DFT results

We ran rVV10 on B2NP (space group P-6m2) and found that its shear modulus (Hill average) is 37.93 GPa, its Young's modulus (Hill average) is 99.33 GPa, its elastic constant C11 is 406.8 GPa, its elastic constant C12 is 226.5 GPa, its elastic constant C13 is 0.00 GPa and its elastic constant C33 is 32.35 GPa. When Ga3N2P (space group Imm2) is calculated with LDA, the formation energy is -0.51 eV/atom. When PbTiO3 (space group R3m) is calculated with PBE, the calculated band gap is 2.39 eV. We ran HSE06 on LaScSi2O7 (space group C2) (-3% biaxial strain in the (001) plane) and found that its calculated smallest direct gap is 6.881 eV. When a sheet of GeSe (+1.5% uniaxial strain along a shortest lattice vector) is calculated with LDA, the electron affinity is 3.71 eV. When ordered Sn0.5Si0.5O2 (space group I-4) (+0.5% biaxial strain in the (110) plane) is calculated with PBE+D3(BJ), the calculated smallest direct gap is 3.492 eV. When Ta3SiC4 (space group P-43m) (+1.5% shear strain between [001] and [110]) is calculated with PBEsol, the density of states within about 0.2 eV of the Fermi level is 0.545 states/eV per atom, the energy relative to the unstrained cell is 0.765 meV/atom and the shear stress is 1.255 GPa. We ran WC on a sheet of MoReS4 and found that its density of states within about 0.2 eV of the Fermi level is 0.513 states/eV per atom. When Li2PbNAs (space group P4/mmm) is calculated with MACE-MPA-0 (machine-learned potential), the volume is 16.3 Å³/atom. When CoPt2NiSi4 (space group Pm) is calculated with PBEsol, the density of states within about 0.2 eV of the Fermi level is 0.289 states/eV per atom. When HfZrS3Se (space group P3m1) is calculated with MACE-MPA-0+D3(BJ) (machine-learned potential), the elastic constant C44 is 7.97 GPa and the Poisson's ratio (Hill average) is 0.252. We ran r2SCAN on a sheet of TiMo2S6 and found that its work function is 5.91 eV. When La2NP (space group R-3m) (+0.5% biaxial strain in the (0001) plane) is calculated with PET-OMAD-S (machine-learned potential), the energy relative to the unstrained cell is 0.429 meV/atom and the mean in-plane stress, positive in tension is 0.615 GPa. We ran PBEsol on In5Sn (space group C2/m) (+0.75% biaxial strain in the (010) plane) and found that its calculated band gap is 0.00 eV. We ran GFN1-xTB (tight binding) on Ge3C (space group P-4m2) (remark: without LO-TO splitting) and found that its highest zone-center phonon frequency is 441 cm-1. We ran PBEsol on ordered In0.75Ga0.25P (space group R3m) (-0.8% biaxial strain in the (0001) plane) and found that its strain normal to the (0001) plane is 0.459 %. When MoVN2 (space group Pmm2) is calculated with SevenNet-l3i5 (machine-learned potential), the lowest optical phonon at the zone centre (negative if imaginary) is 143.5 cm⁻¹. We ran PBEsol on WTaC2 (space group R-3m) and found that its formation energy is -0.28 eV/atom. We ran AM05 on Pb3Si5 (space group Amm2) (+1.2% shear strain between [001] and [010]) and found that its calculated band gap is 0.00 eV. When beta-Si3N4 (+1.2% biaxial strain in the (0001) plane) is calculated with revPBE+D3(BJ), the calculated band gap is 4.49 eV. As measured, unstrained Si3N4 (amorphous) has a band gap of 5.0 eV (approximate value). We ran PET-OMat-S (machine-learned potential) on Fe6AlAsN2 (space group I-42m) and found that its formation energy is -0.18 eV/atom. When NdAlGe (space group I41md) is calculated with LDA, the formation energy is -0.61 eV/atom. When Ba2ZrTaO6 (space group P4/mmm) is calculated with MACE-MPA-0 (machine-learned potential), the formation energy is -3.19 eV/atom. We ran r2SCAN on Mg4ReN4 (space group P-43m) and found that its density of states within about 0.2 eV of the Fermi level is 0.216 states/eV per atom, its spin polarisation near the Fermi level is 52.81 % and its largest spin moment on one atom is 1.973 μB.